Calculations on hexagonal Mg₂Ni₃P (space group P6₃/mmc) with r²SCAN yield an imaginary part of the interband dielectric function at 3 eV of 14 and an imaginary part of the interband dielectric function at 5 eV of 7.3.

Calculations on rhombohedral PtAg₆Au₈ (space group R-3) with r²SCAN yield a DOS at EF with SOC of 0.29 per eV per atom.

Calculations on cubic V₃Co₂₀B₆ (space group Fm-3m) with r²SCAN yield a V 3d projected DOS at the Fermi level (states/eV per V atom) of 0.82, a Co 3d projected DOS at the Fermi level (states/eV per Co atom) of 0.90 and a B 2p projected DOS at the Fermi level (states/eV per B atom) of 0.16.

With r²SCAN, we obtain for HfZnGa (space group Imma) a DOS at EF of 0.48 per eV per atom.

With r²SCAN, we obtain for tetragonal CaCu₄As₂ (space group P4₂/mnm) a 3d orbital population per Cu atom (occupied states) of 9.8, a mean energy of the filled copper 3d states measured from the Fermi level of -3.28 eV, a 4s orbital population per As atom (occupied states) of 1.7, a mean energy of the filled arsenic 4s states measured from the Fermi level of -11.80 eV, a 4p orbital population per As atom (occupied states) of 4.5 and a mean energy of the filled arsenic 4p states measured from the Fermi level of -3.83 eV.

Calculations on rhombohedral MnSi(BO₃)₂ (space group R-3) with r²SCAN+U yield an avg. spin mag. moment per Mn (own + induced) of 5 μB.

Calculations on monoclinic NiInSn₃ (space group C2/m) with r²SCAN yield an elastic stiffness C46 of -3.3 GPa.

With r²SCAN, we obtain for monoclinic Gd₅As₂O₁₀I (space group C2/m) a me*[010] of 1.6 mₑ, an electron effective mass me* at 13° from the (001) normal of 2.1 mₑ and an effective electron mass at 13° to the a direction of 8.4 mₑ.

With r²SCAN+rVV10 shifted to the HSE06 gap, we obtain for monoclinic K₂NbI₂Br₄ (space group C2/m) a n (E ∥ b, λ = 589 nm) of 2.09, a refractive index at 589 nm at 18° to the c axis of 2.27 and a 589 nm refractive index along an indicatrix axis inclined at 60° to a of 2.42.

Calculations on tetragonal Rb₂K₄Au₂O (space group I4/mmm) with r²SCAN yield a μ_0M_s of 0.018 T and a spin polarization ratio at the Fermi level of -8 %.

Calculations on tetragonal NbAs (space group I4₁md) with r²SCAN yield a 4d orbital population per Nb atom (occupied states) of 4.3, a mean energy of the filled niobium 4d states measured from the Fermi level of -2.65 eV, a 4s orbital population per As atom (occupied states) of 1.5, a mean energy of the filled arsenic 4s states measured from the Fermi level of -11.70 eV, a 4p orbital population per As atom (occupied states) of 3.5 and a mean energy of the filled arsenic 4p states measured from the Fermi level of -3.86 eV.

Calculations on orthorhombic La₂Cu₂Al (space group Immm) with r²SCAN yield an optical dielectric constant (real part, 633 nm) of -8.2 and an ε″(633 nm) of 20.

With r²SCAN, we obtain for tetragonal Fe₃Al (space group I4/mmm) an imaginary part of the interband dielectric function at 3 eV of 14 and an imaginary part of the interband dielectric function at 5 eV of 5.8.

Calculations on Yb2PI (space group R-3m) with HSE yield a calculated direct band gap of 1.10 eV, a calculated SOC-corrected band gap of 0.46 eV and a calculated SOC-corrected minimum direct gap of 0.60 eV.

Calculations on trigonal Cs₂EuF₆ (space group P-3m1) with r²SCAN yield a cell volume per atom of 20.3 Å³ per atom.

Calculations on C6H3ClN2O4 (space group P212121) with r²SCAN+rVV10 yield a dNN(C–H) of 1.08 Å, a dNN(O–N) of 1.22 Å, a shortest C–C distance of 1.38 Å and a dNN(C–Cl) of 1.72 Å.

With r²SCAN+rVV10, we obtain for Ba7BiS5 (space group Cmcm) a DOS at EF with SOC of 0.21 per eV per atom.

With r²SCAN, we obtain for monoclinic Ca₁₀VO₄(PO₄)₅F₂ (space group Pm) a 3d orbital population per V atom (occupied states) of 3.0, a centroid of the occupied V 3d PDOS (E_VBM = 0) of -3.02 eV, a 3p orbital population per P atom (occupied states) of 1.0, a centroid of the occupied P 3p PDOS (E_VBM = 0) of -4.62 eV, a 2p orbital population per O atom (occupied states) of 5.1 and a centroid of the occupied O 2p PDOS (E_VBM = 0) of -2.21 eV.

With r²SCAN, we obtain for hexagonal HfZnAl (space group P-6m2) a ρ × λ (worst axis) of 28.0 ×10⁻¹⁶ Ω m².

Calculations on tetragonal La₂PdZn₇ (space group P-4m2) with r²SCAN yield a calculated band-gap energy of 0.00 eV.

Calculations on cubic ScMgAuAl (space group F-43m) with r²SCAN yield a plasma frequency of 5.58 eV, a square root of the mean-square Fermi velocity of 8.60 ×10⁵ m/s and a ρ·λ of 13.6 ×10⁻¹⁶ Ω m².

With r²SCAN, we obtain for orthorhombic SrSi (space group Pnma) an EFG tensor eigenvalue Vzz for Sr of 4.31 ×10²¹ V/m², an asymmetry parameter of the electric field gradient at Sr of 0.13, a Sr quadrupolar coupling constant CQ (absolute value) of 31.8 MHz, a maximum strontium nuclear quadrupole resonance (NQR) frequency of 5.29 MHz, an EFG tensor eigenvalue Vzz for Si of -3.43 ×10²¹ V/m² and an asymmetry parameter of the electric field gradient at Si of 0.87.

With r²SCAN+U, we obtain for orthorhombic Ra₂AmMoO₆ (space group Fmmm) (remark: One compound that might be among its lowest competing phases, Am5Mo3O16 (structure by analogy, space group Pn-3n, with 96 atoms in its primitive cell), went uncalculated, so the energy above the hull may be too low) an energy above the convex hull of 0.0 meV/atom.

Calculations on tetragonal LaAgTa₂O₇ (space group I-4m2) with r²SCAN yield a 4d orbital population per Ag atom (occupied states) of 9.9, a centroid of the occupied Ag 4d PDOS (E_VBM = 0) of -0.92 eV, a 5d orbital population per La atom (occupied states) of 1.1, a centroid of the occupied La 5d PDOS (E_VBM = 0) of -3.72 eV, a 4f orbital population per La atom (occupied states) of 0.2 and a centroid of the occupied La 4f PDOS (E_VBM = 0) of -2.63 eV.

With r²SCAN+U, we obtain for NiRhO4 (space group P2/m) a 450 nm reflectance of 27 %, a 550 nm reflectance of 43 %, a 633 nm reflectance of 49 % and a 650 nm reflectance of 49 %.

With r²SCAN, we obtain for hexagonal W₅N₆ (space group P6₃/mcm) a 450 nm reflectance of 45 %, a 550 nm reflectance of 48 %, a 633 nm reflectance of 48 % and a 650 nm reflectance of 48 %.

With r²SCAN, we obtain for trigonal LaHfNi₂Si₂ (space group P-3m1) a ρ × λ (worst axis) of 18.0 ×10⁻¹⁶ Ω m².

Calculations on tetragonal Dy₂Ti₂O₅Se₂ (space group I4/mmm) with HSE (remark: 4f levels left out) yield a calculated direct band gap of 1.19 eV.

Calculations on cubic Cs₂HgPo (space group Fm-3m) with r²SCAN+rVV10 yield a me* of 0.32 mₑ.

Calculations on triclinic Cu₃Mo₂O₈(OH)₂ (space group P-1) with r²SCAN yield an elastic stiffness C11 of 59.3 GPa, an elastic stiffness C12 of 16.6 GPa, an elastic stiffness C13 of 32.9 GPa, an elastic stiffness C22 of 76.5 GPa, an elastic stiffness C23 of 24.0 GPa and an elastic stiffness C33 of 104 GPa.

With r²SCAN, we obtain for orthorhombic Ca₃Cu (space group Pnma) an average Bader volume of Ca of 22.7 Å³ and an average Bader volume of Cu of 62.1 Å³.

Calculations on orthorhombic Ba₂AuAs₃ (space group Fmmm) with r²SCAN+rVV10 yield an average partial charge on barium by Bader partitioning of 1.34 e, an average partial charge on gold by Bader partitioning of -0.68 e and an average partial charge on arsenic by Bader partitioning of -0.67 e.